Simulation summary

Ni3Sn2Ir4Te6 in P-3m1 / r2SCAN+rVV10 / modulus of elasticity in shear 41 GPa / E 110 GPa
Ca7Cu8NiO16 in Fmm2 / r2SCAN+U / modulus of elasticity in shear 46 GPa / E 122 GPa
Gd2GeO5 in P21/c / r2SCAN+rVV10 / modulus of elasticity in shear 57 GPa / E 149 GPa
Hf9SbTe17 in P3m1 / r²SCAN / modulus of elasticity in shear 15 GPa / E 36 GPa